First-principles data

tetragonal Ti3TaIn2 in P4/mmm / SCAN+rVV10 / density of states within about 0.2 eV of the Fermi level: 0.634 states/eV per atom
α-zirconium / sX-LDA / density of states within about 0.2 eV of the Fermi level: 0.811 states/eV per atom / mean Fermi velocity: 3.857 10⁵ m/s